First-principles data

Formula & Case & Theory & Remark & Result \\
\hline
the gas-phase protolysis SiH2Cl2 + CH3OH → SiH2ClOCH3 + HCl & - & PBE0-D3(BJ)//ωB97X-D3(BJ) & - & enthalpy of reaction at 298 K -9.7 kJ/mol \\
gas-phase reaction Al(C2H5)2(dmap) → AlH(C2H5)(dmap) + C2H4 & dmap: 1-dimethylamino-2-propoxide & RPBE//PBE0-D3(BJ) & the same calculation in ωB97M-V missed its lab check & reaction enthalpy at 298 K 86.6 kJ/mol \\
the gas-phase reaction SiCl3(NEtMe) → SiHCl3 + MeN=CHMe & - & ωB97M(2)//PBE0-D3(BJ) & not checked against measurements & reaction enthalpy at 298 K 149.9 kJ/mol \\
gas-phase reaction BHCl2 → BHCl + Cl & - & ωB97M(2)//PBE0-D3(BJ) & not checked against measurements & reaction enthalpy at 298 K 511.5 kJ/mol \\
gas-phase reaction ZnCl(NiPr2) → ZnCl(NHiPr) + propene & - & PBE0-D3(BJ) & not checked against measurements & reaction enthalpy at 298 K 85.3 kJ/mol; entropy of reaction, ΔS$_{rxn}$ (T = 298 K, P = 1 bar) 183 J/(mol K) \\
gas-phase reaction Cu(acac)2 → Cu(acac) + acac & acac: acetylacetonate & ωB97M-V//PBE0-D3(BJ) in PySCF & not checked against measurements & reaction enthalpy at 298 K 276.9 kJ/mol \\
gas-phase reaction P(OEt)3 → PH(OEt)2 + MeCHO & - & ωB97M-V//PBE0-D3(BJ) & not checked against measurements & reaction enthalpy at 298 K 136.9 kJ/mol; reaction Gibbs free energy at 298 K and 1 bar 83 kJ/mol; reaction Gibbs free energy at 500 K and 1 bar 44 kJ/mol; reaction Gibbs free energy at 700 K and 1 bar 6 kJ/mol \\
gas-phase reaction GaCl2(O2CH) → GaHCl2 + CO2 & - & ωB97M-V//PBE0-D3(BJ) & not checked against measurements & reaction enthalpy at 298 K 73.8 kJ/mol; reaction Gibbs free energy at 298 K and 1 bar 28 kJ/mol; reaction Gibbs free energy at 500 K and 1 bar -4 kJ/mol; reaction Gibbs free energy at 700 K and 1 bar -35 kJ/mol \\
the gas-phase reaction Sn(tBu)4 → SnH(tBu)3 + Me2C=CH2 & - & ωB97M-V//PBE0-D3(BJ) & not checked against measurements & reaction enthalpy at 298 K 77.9 kJ/mol; reaction Gibbs free energy at 298 K and 1 bar 16 kJ/mol; reaction Gibbs free energy at 500 K and 1 bar -26 kJ/mol; reaction Gibbs free energy at 700 K and 1 bar -66 kJ/mol \\
oxygen-transfer redox reaction Co(CO)₂(NO)(g) + N₂O(g) → CoO(CO)₂(NO)(g) + N₂(g) & - & PBE0-D3(BJ)//ωB97X-D3(BJ) & the same calculation in ωB97M-V missed its lab check on transition metals' reaction enthalpies; spin-contaminated; a species has a lower, rearranged form & enthalpy of reaction at 298 K -63.0 kJ/mol \\
the gas-phase reaction Al(iPr-amd)I2 → Al(CH3)I2 + CH3CH(CH3)NCNCH(CH3)CH3 & iPr-amd: N,N'-diisopropylacetamidinate & r2SCAN-D4//PBE0-D3(BJ) & not checked against measurements & reaction enthalpy at 298 K 275.1 kJ/mol \\
gas-phase reaction CH3CH(CH3)CH(CH3)CH3 → CH3CH(CH3)CHCH3 + CH3 & - & r2SCAN+rVV10//PBE0-D3(BJ) & not checked against measurements & reaction enthalpy at 298 K 324.7 kJ/mol \\
gas-phase reaction IrCl(CO)3 → Ir(CO)3 + Cl & - & r2SCAN+rVV10//PBE0-D3(BJ) & not checked against measurements & reaction enthalpy at 298 K 380.1 kJ/mol \\
gas-phase reaction P(OEt)3 + H2O → P(OH)(OEt)2 + EtOH & - & ωB97M-V//PBE0-D3(BJ) & not checked against measurements & reaction enthalpy at 298 K 10.0 kJ/mol; reaction Gibbs free energy at 298 K and 1 bar 2 kJ/mol; reaction Gibbs free energy at 500 K and 1 bar -5 kJ/mol; reaction Gibbs free energy at 700 K and 1 bar -13 kJ/mol \\
homogeneous gas-phase protolytic reaction between TaBr$_{5}$ and CH$_{3}$OH producing Ta(CH$_{3}$O)Br$_{4}$ and HBr & - & PBE0-D3(BJ)//ωB97X-D3(BJ) & the same calculation in ωB97M-V missed its lab check on transition metals' reaction enthalpies & enthalpy of reaction at 298 K -35.2 kJ/mol \\
gas-phase reaction Al(CH3O)Cl2 → AlCl2 + CH3O & - & CCSD(T)//PBE0-D3(BJ) & not checked against measurements & reaction enthalpy at 298 K 476.7 kJ/mol \\
gas-phase reaction La(OEt)3 + H2O → La(OH)(OEt)2 + EtOH & - & PBE0-D3(BJ) & not checked against measurements & reaction enthalpy at 298 K 8.6 kJ/mol; entropy of reaction, ΔS$_{rxn}$ (T = 298 K, P = 1 bar) 18 J/(mol K) \\
gas-phase reaction MoCp2 + SiH3OH → MoH(OSiH3)Cp2 & second reactant: a molecular model of a lone silanol, in its smallest model; surface modeled: silica & ωB97M-V//ωB97X-D3(BJ) & not checked against measurements & enthalpy of reaction at 298 K -99.5 kJ/mol; Gibbs free energy change for the reaction at 100 °C and 1 bar -23.1 kJ/mol; Gibbs free energy change for the reaction at 200 °C and 1 bar -2.8 kJ/mol; Gibbs free energy change for the reaction at 300 °C and 1 bar 17.3 kJ/mol; Gibbs free energy change for the reaction at 400 °C and 1 bar 37.3 kJ/mol \\
gas-phase reaction AsCl3 + H2O → AsCl2(OH) + HCl & - & CCSD(T)//PBE0-D3(BJ) & not checked against measurements & reaction enthalpy at 298 K 13.7 kJ/mol \\
homogeneous gas-phase protolytic reaction between AlH(CH$_{3}$)$_{2}$ and HI producing Al(CH$_{3}$)$_{2}$I and H$_{2}$ & - & ωB97M-V//ωB97X-D3(BJ) & - & enthalpy of reaction at 298 K -145.6 kJ/mol; Gibbs free energy change for the reaction at 100 °C and 1 bar -136.1 kJ/mol; Gibbs free energy change for the reaction at 200 °C and 1 bar -133.7 kJ/mol; Gibbs free energy change for the reaction at 300 °C and 1 bar -131.5 kJ/mol; Gibbs free energy change for the reaction at 400 °C and 1 bar -129.3 kJ/mol \\
gas-phase reaction Al(CH3CH(CH2)CH3)2(hfac) → Al(CF2C(O)CHC(CF3)O)(CH3CH(CH2)CH3) + CH3CH(CH2F)CH3 & hfac: hexafluoroacetylacetonate & r2SCAN-D4//PBE0-D3(BJ) & not checked against measurements & reaction enthalpy at 298 K 117.7 kJ/mol \\
gas-phase reaction NbF4 → NbF3 + F & - & ωB97M-V//PBE0-D3(BJ) & not checked against measurements; a ground state's spin is unsure & reaction enthalpy at 298 K 553.3 kJ/mol \\
gas-phase ligand-exchange reaction WCl$_{5}$ + SiH$_{2}$I$_{2}$ → WCl$_{4}$I + SiH$_{2}$ClI & - & PW6B95-D3(BJ)//ωB97X-D3(BJ) & not checked against measurements; strong spin-orbit coupling is left out & enthalpy of reaction at 298 K -19.8 kJ/mol \\
gas-phase reaction SiBr(CH3)3 → C2H6 + SiBrCH3 & - & ωB97M-V//PBE0-D3(BJ) & not checked against measurements & reaction enthalpy at 298 K 241.7 kJ/mol \\